First-principles data

GaAl4PSb4 (space group Imm2), (100) surface, 8.5 Å film by HISS => E_vac − E_CBM 3.98 eV
Al5P4Sb (space group Cm), (010) surface, 5.9 Å film by HSE06 => E_vac − E_CBM 4.94 eV
Ca2MoO5 (space group C2), (100) surface, 12.9 Å film by r2SCAN => E_vac − E_CBM 2.74 eV
zircon-type ScAsO4 (space group I41/amd), (110) surface, 7.1 Å film by HSE06 => E_vac − E_CBM 3.79 eV
CdI2-type hafnium disulfide, 2D sheet, 1 layer by rev-vdW-DF2 => E_vac − E_CBM 5.30 eV
LiInSi₂O₆ clinopyroxene(001), 7.6 Å film by r²SCAN+D4 => E_vac − E_CBM 4.11 eV
CaGeSeO₆(112̄0) (space group P312), 7.3 Å film by PBEsol => E_vac − E_CBM 5.15 eV
2H-CuAlO2 (space group P63/mmc), (10-10) surface, 12.3 Å film by LDA => E_vac − E_CBM 3.70 eV
Ba₄Bi₂S(100) (space group C2/m), 12.3 Å film by HISS+SOC => E_vac − E_CBM 1.95 eV
ordered In₀.₂Ga₀.₈P₀.₂Sb₀.₈(112̄0) (space group R3m), 8.6 Å film by HSE06 => E_vac − E_CBM 3.78 eV
gadolinium(III) telluride(100) (space group Pnma), 17.9 Å film by PBEsol => E_vac − E_CBM 4.69 eV
CsY2TlSe4 (space group P-6m2), (11-20) surface, 8.3 Å film by PBEsol => E_vac − E_CBM 2.49 eV